Calculations on KAuH (space group C2/m, no. 12) with r²SCAN yield an energy of formation of -0.3 eV/atom.

With r2SCAN+U shifted to the HSE06 gap, we obtain for MgV4O8 (space group Pm, no. 6) a refractive index at long wavelengths of 2.55, an electronic permittivity of 6.48, a refractive index at 589 nm of 3.49, a birefringence at long wavelengths of 0.078, a birefringence at 589 nm of 0.733 and an onset of direct absorption at 1 per μm of 1.73 eV.

Calculations on the 121Sb Mössbauer spectrum of NaMgSbTe3 (space group P21/m) with r2SCAN+rVV10 yield an isomer shift against InSb (Sb) of -6.57 mm/s, a quadrupole coupling (Sb) of 3.70 mm/s, a field gradient Vzz (Sb) of -8.44 ×10²¹ V/m² and a field gradient's asymmetry (Sb) of 0.08.

Calculations on NbSiSb (space group P4/nmm, no. 129) with r²SCAN yield a states at the Fermi level of 0.16 per eV per atom.

With r²SCAN, we obtain for ZnPdPt2O6 (space group Cmmm, no. 65) an elastic constant (C11) of 352 GPa, an elastic constant (C12) of 152 GPa, an elastic constant (C13) of 127 GPa, an elastic constant (C22) of 365 GPa, an elastic constant (C23) of 153 GPa and an elastic constant (C33) of 368 GPa.

Calculations on RaSnS3 (space group Pnma, no. 62) with r2SCAN+rVV10 yield a field gradient Vzz (Ra) of -20.7 ×10²¹ V/m², a field gradient's asymmetry (Ra) of 0.50, a field gradient Vzz (Sn) of -9.36 ×10²¹ V/m² and a field gradient's asymmetry (Sn) of 0.45.

Calculations on C32H34 (space group P-1) with r2SCAN+rVV10 shifted to the HSE06 gap yield a refractive index at 589 nm (at 31° from c) of 1.71, a refractive index at 589 nm (at 7° from b) of 1.82 and a refractive index at 589 nm (at 26° from a) of 1.85.

Calculations on Li2FeV(PO4)2(OH)2 (space group P-1) with r2SCAN+U shifted to the HSE06 gap yield a calculated onset above band gap of 0.09 eV, an onset of direct absorption at 10 per μm of 3.75 eV, a direct absorption at 589 nm of 0.00 per μm and an efficiency of an ideal solar cell 0.5 μm thick by direct absorption of 5.8 %.

With r²SCAN, we obtain for Pd4Si (space group Cmmm, no. 65) an elastic constant (C11) of 245 GPa, an elastic constant (C12) of 122 GPa, an elastic constant (C13) of 166 GPa, an elastic constant (C22) of 262 GPa, an elastic constant (C23) of 129 GPa and an elastic constant (C33) of 239 GPa.

With HSE06, we obtain for ZnIn2SnAs4 (space group I-42m, no. 121) a calculated least direct gap of 0.56 eV, a calculated band gap with spin-orbit coupling of 0.43 eV and a calculated least direct gap with spin-orbit coupling of 0.43 eV.

With r²SCAN, we obtain for Cm2O3 (space group P-3m1, no. 164) a largest spin moment within a sphere of 6.31 μB.

Calculations on Pd2Ag2Bi (space group C2/m) with r²SCAN yield a resistivity times mean free path along worst axis of 20.5 ×10⁻¹⁶ Ω m².